DFT results

alpha-cristobalite SiO$_{2}$(101) with 4.9 surface NH$_{2}$ sites/nm², MoOCl4 adsorbed, cell footprint 1.63 nm² by rev-vdW-DF2//r²SCAN+rVV10 (remark: not checked against measurements; the slab has a lower form; the surface is metastable, as it has a lower form) -> adsorption energy of the intact molecule, negative when bound -1.08 eV
amorphous Al$_{2}$O$_{3}$ with 7.2 OH/nm², reaction Ru(acac)3 → Ru(acac)2* + acac* (Ru(acac)3 = tris(acetylacetonato)ruthenium), cell footprint 2.22 nm² by optB88-vdW//r²SCAN+rVV10 (remark: r2SCAN+rVV10 missed its lab check on barriers; a lower, reacted state exists; one patch of a glass that a learned potential made; the slab has a lower form) -> activation barrier from the adsorbed state 2.10 eV
pristine Mo(110), reaction Ta(NtBu)(NMe2)3 → C10H26N4Ta* + H* (by C-H scission; Ta(NtBu)(NMe2)3 = (tert-butylimido)tris(dimethylamido)tantalum) at a full inhibitor layer of butanethiol (bound by BuSH → C4H9S* + ½ H2; 5.9 per nm²), 1.54 nm² slab cell, gas phase at 10 Pa by transition-state theory on optB88-vdW//r²SCAN+rVV10 (remark: not checked against measurements; from a constrained structure, not a true saddle; the final products' energy is unknown; the inhibitors move aside, over an unknown barrier; with estimated vibrations) -> log10 of the net rate per site in s⁻¹ at 150 °C, ignoring competing reactions -76.1, log10 of the net rate per site in s⁻¹ at 250 °C, ignoring competing reactions -62.8, log10 of the net rate per site in s⁻¹ at 350 °C, ignoring competing reactions -53.7
amorphous HfO$_{2}$ with 6.7 OH/nm², reaction O-H* + Hf(NO3)4 → O-Hf(NO3)3* + HNO3 at a full inhibitor layer of acetylacetone (enol) (bound by Hacac + OH* → C5H7O2* + H2O; 3.3 per nm²), 1.19 nm² slab cell, gas phase at 10 Pa by transition-state theory on rev-vdW-DF2//r²SCAN+rVV10 (remark: not checked against measurements; one patch of a glass that a learned potential made; the inhibitors move aside, over an unknown barrier; with estimated vibrations) -> Arrhenius-form activation energy for release of the gaseous product from the surface at 250 °C 0.62 eV, log10 of the desorption rate constant of the gaseous product in s⁻¹ at 250 °C 11.5
bare W(110), reaction C4H11Si* → C4H9* + H2Si* at a full inhibitor layer of butylsilane (bound by SiH3(nBu) → SiC4H11* + ½ H2; 4.7 per nm²), 1.48 nm² cell by transition-state theory on r²SCAN+rVV10 (remark: this method missed its lab check on layers' densities and losses; a higher saddle may lie on the way; the product can fall back, so it assumes a further step that takes 1 s; the products may lie far above their lowest places; with estimated vibrations) -> log10 of the net rate per site in s⁻¹ at 150 °C, ignoring competing reactions -20.2, log10 of the net rate per site in s⁻¹ at 250 °C, ignoring competing reactions -16.4, log10 of the net rate per site in s⁻¹ at 350 °C, ignoring competing reactions -13.8, log10 of the net rate per site in s⁻¹ at 450 °C, ignoring competing reactions -11.9
bare TiN(100) surface, tricarbonyl(trimethylenemethane)ruthenium adsorbed on a full inhibitor layer of trimethoxy(phenyl)silane (bound by SiPh(OMe)3 → SiC8H11O2* + CH3O*; 1.1 per nm²), less one molecule per cell,, cell footprint 1.78 nm² by rev-vdW-DF2//r²SCAN+rVV10 (remark: not checked against measurements; its electronic state is in doubt) -> adsorption energy of the intact molecule, negative when bound -0.76 eV
pristine Ru(0001), reaction Hf(MeCp)2Me2 → C14H19Hf* + H* (by C-H scission; Hf(MeCp)2Me2 = dimethylbis(methylcyclopentadienyl)hafnium) at a full inhibitor layer of (dimethylamino)trimethylsilane (bound by SiMe3(NMe2) → SiC5H14N* + ½ H2; 1.9 per nm²), less one molecule per cell,, 1.57 nm² slab cell, gas phase at 10 Pa by transition-state theory on optB88-vdW//r²SCAN+rVV10 (remark: not checked against measurements; an unconfirmed saddle; other bonds change too; with estimated vibrations) -> decadic logarithm of the reverse reaction rate constant, k in s⁻¹, at 250 °C 7.9
pristine Co(0001), reaction MoCl5 → MoCl5* (between the inhibitors) at a full inhibitor layer of butylphosphonic acid (bound by BuPO3H2 → PC4H10O3* + ½ H2; 5.4 per nm²), less one molecule per cell,, cell footprint 1.47 nm² by rev-vdW-DF2//r²SCAN+rVV10 (remark: not checked against measurements; the adsorbed precursor is ionized, so this holds only at about one per cell; the inhibitors move aside, over an unknown barrier; the top may be a constrained point on the way into the layer) -> activation barrier from the adsorbed state 1.46 eV
Si$_{0.5}$Ge$_{0.5}$(100)-(2×1) with the dangling bond of each dimer atom saturated by one H, reaction RuCp2 → Ru(C5H5)* + C5H5* (RuCp2 = bis(cyclopentadienyl)ruthenium), cell footprint 1.22 nm² by r²SCAN+rVV10 (remark: not checked against measurements; one random arrangement of the alloy; other bonds change too) -> ΔE$_{r}$ for forming the adsorbed products from the non-interacting reactants, with the surface annealed 1.52 eV
bare Cu(111), HfCl4 adsorbed on a full inhibitor layer of butanoic acid (bound by nPrCOOH → C4H7O2* + ½ H2; 6.1 per nm²), less one molecule per cell,, 1.48 nm² cell by transition-state theory on optB88-vdW//r²SCAN+rVV10 (remark: not checked against measurements; it binds more strongly between the inhibitors; rates may be too high at low temperature; with estimated vibrations) -> log10 of the rate constant for non-dissociative desorption in s⁻¹ at 150 °C 12.3
uncovered cubic TaN(100) in a distorted form, MoO2Cl2 adsorbed on a full inhibitor layer of (dimethylamino)trimethylsilane (bound by SiMe3(NMe2) → SiC5H14N* + ½ H2; 1.9 per nm²), cell footprint 1.54 nm² by r²SCAN+rVV10 (remark: its electronic state is in doubt; the ideal slab's distortion is peculiar to this cell) -> nearest-neighbor distance from the molecule's Cl to surface Ta 2.44 Å, nearest-neighbor distance from the molecule's O to surface Ta 1.89 Å, h(Mo) of the precursor above the uppermost heavy atom of the unperturbed layer -3.0 Å, sum of the Bader net atomic charges over the adsorbed molecule -1.95 e
amorphous TiO2 with 4.1 OH per nm², reaction Ru(acac)2(CO)2 → Ru(acac)(CO)2* + acac* (Ru(acac)2(CO)2 = bis(acetylacetonato)dicarbonylruthenium), 1.46 nm² cell by optB88-vdW//r²SCAN+rVV10 (remark: r2SCAN+rVV10 missed its lab check on barriers; one patch of a glass that a learned potential made; the saddle may be that of another motion) -> transition-state level, with the zero of energy at the separated reactants -0.82 eV, highest barrier measured from an on-path minimum 0.85 eV